DFT results

Formula; Case; Functional; Remark; TS Bader partial charge on the reacting H atom [e]
bare ZnS(110) (zinc-blende phase); "etch step *SH + *SH → *S + H2S(g) (H2S forming from SH and a neighbouring SH; once the site has reacted with 2 HF), cell area 1.22 nm²"; r2SCAN+rVV10; "the saddle covers only a later part of the step; the saddle may be that of another motion"; 0.16